DFT results

Mg4I7Br (P3m1) by r²SCAN+rVV10 (remark: doubtful: it includes the strain energy of another functional's geometry) -> energy of mixing from MgBr2 and MgI2 in the P-3m1 structure 7.057 meV/atom